Calculated properties

| Crystal | Space group | Case | Theory | Remark | Result |
|---|---|---|---|---|---|
| Co6Ge2B | No. 38 | (011) surface plane, slab: large | RPBE | - | adsorption energy of N by RPBE -0.27 eV; adsorption energy of O by RPBE -0.03 eV; adsorption energy of N less that of O by RPBE -0.249 eV |
| ScRhSb | F-43m | - | RPBE | +0.20 eV and −0.55 eV on other faces | adsorption energy of N by RPBE 0.05 eV |
| Heusler Ni2ZrGa | No. 225 | (110) surface plane | RPBE | - | adsorption energy of N by RPBE -1.53 eV |
| L21 Ni2NbAl | - | (110) surface plane | RPBE | - | adsorption energy of N by RPBE -1.71 eV |
| Rb2Au3 | Immm | (001) surface | RPBE | relaxed again to a volume 12% larger than its try's | adsorption energy of N by RPBE 2.41 eV |
| Hf3V2Ge3 | No. 193 | (10-10) surface plane | RPBE | - | adsorption energy of N by RPBE -1.42 eV |
| FeCo5Al4 | No. 123 | (110) surface plane | RPBE | - | adsorption energy of N by RPBE -0.61 eV |
| Rb2MnAs2 | No. 72 | (010) surface plane | RPBE | relaxed again to a volume 9% larger than its try's | adsorption energy of N by RPBE 0.89 eV |